## α-cristobalite SiO₂(101) surface with 4.9 single silanols/nm², etch step (*O)3TiF + HF(g) + H2O(g) → (*O)2TiF2···*OH + H2O(g) (HF adding across the Ti-O back bond, with H2O as the proton's relay; Ti in place of the reacting Si atom), cell area 1.63 nm²
HSE06-D3(BJ)//r2SCAN+rVV10 with a ωB97M-V cluster correction results
remark: not checked against measurements
overall reaction energy (isolated reactants to isolated products): -0.61 eV
reaction energy from separated reactants to adsorbed products: -1.36 eV

## first-order saddle point on the gas-phase reaction path from HfCl₄ + Si(OOH)(OSiH₃)₃ to Hf(OOSi(OSiH₃)₃)Cl₃ + HCl, singlet path; second reactant: a molecular model of a hydroperoxide; surface modeled: silica
ωB97X-D3(BJ) results
remark: another of the model's groups binds in the highest saddle, which may lie too low
forming H–Cl bond length: 1.41 Å
Mayer bond order of the forming H-Cl bond: 0.70

## MnP-type NiSi (Pnma), He migration by the interstitial mechanism, path: the lowest for long-range travel along one line
DFT (r2SCAN) results
remark: not checked against measurements
ΔP_min, lowest principal value of the transition-state elastic dipole tensor less the orientational average of the ground-state one (P > 0 for expansion): 2.4 eV
intermediate principal component of the activation elastic dipole, saddle point minus orientation-averaged ground state (positive if it expands the crystal): 3.6 eV
largest principal value of the saddle-point elastic dipole tensor relative to the orientationally averaged ground-state dipole tensor (positive for lattice expansion): 6.2 eV

## H-covered Si(111), reaction H* + H* → H2(g) (recombinative desorption) at two neighbouring top atoms (Si-H and Si-H), 1.15 nm² supercell
transition-state theory on r2SCAN+rVV10 results
remark: this method missed its lab check on barriers
log10[k(400 °C)/s⁻¹]: -3.8
log10[k(600 °C)/s⁻¹]: 0.2
log10[k(800 °C)/s⁻¹]: 2.8
log10[k(1000 °C)/s⁻¹]: 4.6